First-principles data

1. thallium lithium gallium fluoride Tl$_{2}$LiGaF$_{6}$ [#225]: hybrid DFT (HSE06) computed minimum vertical band gap 5.457 eV
2. Mn2NbB4 [Immm]: PET-OMat-S (machine-learned potential) compression modulus 261 GPa
3. MgO$_{5}$Si$_{2}$ [#63], on the lattice of MgTi2O5: SG4 computed minimum vertical band gap 3.011 eV
4. BePb$_{2}$STe$_{2}$ [#139]: DFT (r2SCAN) formation energy -0.3 eV/atom